First-principles data

Calculations on CsTcF₆ (R3̄m) with DFT-LDA yield a theoretical band gap of 0.00 eV.
With MS-PBEl, we obtain for In₂AlSe₄ (I4̄2m) a theoretical band gap of 0.00 eV.
Calculations on Ru₅Mo₃ (P4/mmm) with LAK yield a theoretical band gap of 0.00 eV.
With hybrid DFT (HSE06), we obtain for Cd₅Hg₂S₇ (R3m) a theoretical band gap of 1.38 eV.
Calculations on Ti₃Cr₂N₄ (C2/m) (under 4 GPa) with hybrid DFT (HSE06) yield a theoretical band gap of 0.00 eV.
Calculations on Ta₂Nb₉ (C2/m) (+4.5% uniaxial strain parallel to [001]) with DFT (PBEsol) yield a theoretical band gap of 0.00 eV.
With hybrid DFT (HSE06), we obtain for NbSe (P4/nmm) a theoretical band gap of 0.00 eV.
Calculations on LuCoNiAs₂ (P4/nmm) (same cell size and shape as LaCoNiAs₂) with DFT (PBEsol) yield a theoretical band gap of 0.00 eV.
Calculations on ordered CdSe₀.₁₂₅S₀.₃₇₅Te₀.₅ (Pm) (under 4 GPa) with hybrid DFT (HSE06) yield a theoretical band gap of 0.94 eV.
Calculations on MgCdSeTe (R3m) (+2% biaxial strain in the (10-10) plane, other dimensions held) with evGW0@PBEsol yield a theoretical band gap of 1.75 eV.
Calculations on Mg2HgZnSe3S (Cm) with PBE0-1/3 yield a theoretical band gap of 3.40 eV.
With RS-DDH, we obtain for HgPbZn₂S₃Se (Cm) a theoretical band gap of 2.15 eV.
Calculations on D019 Ti₃In (P6₃/mmc) with rSCAN yield a theoretical band gap of 0.00 eV.
With SOGGA, we obtain for Na₂TaBiS₆ (R3̄) a theoretical band gap of 0.00 eV.
Calculations on LaZnAl2Sn (I4mm) with DFT (r2SCAN) yield a theoretical band gap of 0.00 eV.
Calculations on BaOsF6 (R-3m) with r2SCANh yield a theoretical band gap of 1.71 eV.